Within r2SCAN, MgHf5Ir6 (#71) is found to have an average interband contribution to Im(ε) in the 800–2500 nm range of 24.
La2V2N5 (#12) was studied in r2SCAN, where its optical dielectric constant (real part, 633 nm) equals 9.5 and its optical dielectric constant (imaginary part, 633 nm) equals 3.5.